## Ca2Ta2O7 (space group C2/m), F atom occupying an O lattice site, 8j site at (0.23, 0.16, 0.21)
r2SCAN with HSE06 band edges results
FWHM at 300 K of the luminescence from hole capture by a centre of charge 0: 0.75 eV

## NaBa4Sb3O12 (space group Im-3m), Na on Ba's site
r2SCAN with HSE06 band edges results
remark: further charges may be stable
luminescence band width at 300 K for capture of an electron by the defect with charge 0: 0.62 eV